We ran r2SCAN on an In atom (with a share of the trapped electrons; neighbours O at 2.07, 2.27, 2.30 and 2.46 Å; nearest metal Zn at 2.55 Å; 1.92 Å from the defect) at an O vacancy holding one H (charge -1; as H on metal; the missing O was bonded to 2 In and 2 Zn; nearest metals Zn at 1.7 Å, In at 1.9 Å, Zn at 2.2 Å, In at 2.4 Å and Zn at 3.3 Å) in amorphous In-Ga-Zn-O (In:Ga:Zn = 3:1:1) (remark: such values missed their lab check, which had only other elements; a learned potential made the glass; it may ionize in a larger cell; metals trap two of the electrons, and in HSE06 such forms are almost never as stable as charge +1) and found that its quadrupole coupling C_Q of ¹¹⁵In is -458 MHz and its field-gradient asymmetry η is 0.45. We ran r2SCAN on an In atom (bonded to 4 O; 3.85 Å from the defect) at interstitial H (charge +1; as a hydroxyl; nearest metals In at 2.6 Å, In at 2.8 Å, In at 2.9 Å, In at 2.9 Å and In at 3.1 Å) in amorphous In-Zn oxide (In:Zn = 5:1) (remark: such values missed their lab check, which had only other elements; a learned potential made the glass) and found that its quadrupole coupling C_Q of ¹¹⁵In is 271 MHz and its field-gradient asymmetry η is 0.58. When an In atom (bonded to 5 O; 3.60 Å from the defect) at an O vacancy with one H 2.7 Å away (charge -1; as H on metal; the missing O was bonded to 3 In and 1 Zn; the metals nearest to the vacant site are In at 1.5 Å, In at 2.1 Å, Zn at 2.2 Å, In at 2.4 Å and In at 3.7 Å) in amorphous In-Zn oxide (In:Zn = 2:1) is calculated with LAK on r²SCAN geometries (remark: such values missed their lab check, which had only other elements; a learned potential made the glass; it may ionize in a larger cell; metals trap two of the electrons, and in HSE06 such forms are almost never as stable as charge +1), the quadrupole coupling C_Q of ¹¹⁵In is 277 MHz. When an In atom (bonded to 5 O; 3.28 Å from the defect) at interstitial H (charge -1; as H on metal; nearest metals Zn at 1.6 Å, In at 2.0 Å, In at 3.3 Å, In at 3.3 Å and Zn at 3.4 Å) in amorphous In-Ga-Zn-O (In:Ga:Zn = 5:1:6) is calculated with r2SCAN (remark: such values missed their lab check, which had only other elements; a learned potential made the glass; usually not the lowest form at this charge; the sign means little, as η is near 1), the quadrupole coupling C_Q of ¹¹⁵In is -236 MHz and the field-gradient asymmetry η is 0.97. When an In atom (bonded to 4 O at 2.06 to 2.15 Å) in amorphous In-Ga-Zn-O (In:Ga:Zn = 10:1:1) (defect-free, quenched sample 6) is calculated with LAK on r²SCAN geometries (remark: such values missed their lab check, which had only other elements; a learned potential made the glass), the quadrupole coupling C_Q of ¹¹⁵In is 305 MHz. We ran HSE06 on r²SCAN geometries on an In atom (with a share of the trapped electrons; neighbours O at 2.13, 2.14 and 2.24 Å; nearest metal In at 2.78 Å; 1.3 Å from the defect) at an O vacancy with one H 2.3 Å away (charge -1; as H on metal; the missing O was bonded to 3 In; the metals nearest to the vacant site are In at 1.3 Å, In at 2.0 Å, In at 2.5 Å, In at 3.7 Å and In at 3.8 Å) in amorphous InGaO_x (In/Ga = 3/1) (remark: such values missed their lab check, which had only other elements; a learned potential made the glass; the structure isn't a minimum in HSE06; it may ionize in a larger cell; metals trap two of the electrons, and in HSE06 such forms are almost never as stable as charge +1) and found that its quadrupole coupling C_Q of ¹¹⁵In is 275 MHz and its field-gradient asymmetry η is 0.65. We ran r2SCAN on an In atom (bonded to 5 O; to 6 O without the defect; 2.60 Å from the defect) at interstitial H (charge -1; as a hydroxyl; nearest metals Ga at 2.4 Å, Ga at 2.5 Å, In at 2.6 Å, In at 2.9 Å and Ga at 3.3 Å) in amorphous In-Ga-Zn-O (In:Ga:Zn = 3:2:1) (remark: such values missed their lab check, which had only other elements; a learned potential made the glass; metals trap two of the electrons, and in HSE06 such forms are almost never as stable as charge +1) and found that its quadrupole coupling C_Q of ¹¹⁵In is -262 MHz and its field-gradient asymmetry η is 0.81. When an In atom (bonded to 6 O at 2.05 to 2.49 Å) in amorphous InGaO_x (In/Ga = 1/2) (defect-free, quenched sample 6) is calculated with r²SCAN with semicore states (remark: such values missed their lab check, which had only other elements; a learned potential made the glass), the quadrupole coupling C_Q of ¹¹⁵In is -157 MHz. We ran r2SCAN on an In atom (bonded to 6 O; 3.73 Å from the defect) at an O vacancy (charge +2; the missing O was bonded to 3 In; nearest metals In at 2.0 Å, In at 2.1 Å, In at 2.2 Å, In at 3.4 Å and In at 3.6 Å) in amorphous-phase In2O3 (remark: such values missed their lab check, which had only other elements; a learned potential made the glass) and found that its quadrupole coupling C_Q of ¹¹⁵In is -225 MHz and its field-gradient asymmetry η is 0.81. When an In atom (bonded to 6 O; 2.69 Å from the defect) at interstitial H (charge +1; as a hydroxyl; nearest metals Ga at 2.6 Å, In at 2.7 Å, In at 2.8 Å, In at 2.8 Å and Ga at 3.1 Å) in amorphous InGaO_x (In/Ga = 2/1) is calculated with r2SCAN (remark: such values missed their lab check, which had only other elements; a learned potential made the glass; the sign means little, as η is near 1), the quadrupole coupling C_Q of ¹¹⁵In is -160 MHz and the field-gradient asymmetry η is 0.95. We ran LAK on r²SCAN geometries on an In atom (bonded to 5 O; 2.51 Å from the defect) at interstitial H (charge +1; as a hydroxyl; nearest metals In at 2.5 Å, Ga at 2.5 Å, Ga at 2.7 Å, Ga at 3.1 Å and Ga at 3.1 Å) in amorphous In-Ga oxide (In:Ga = 1:1) (remark: such values missed their lab check, which had only other elements; a learned potential made the glass; includes a lasting rearrangement of the glass) and found that its quadrupole coupling C_Q of ¹¹⁵In is 89 MHz. We ran LAK on r²SCAN geometries on an In atom (bonded to 5 O at 2.09 to 2.21 Å) in amorphous InGaZnO4 (cooled at 3 K/ps) (defect-free, quenched sample 6) (remark: such values missed their lab check, which had only other elements; a learned potential made the glass) and found that its quadrupole coupling C_Q of ¹¹⁵In is -243 MHz.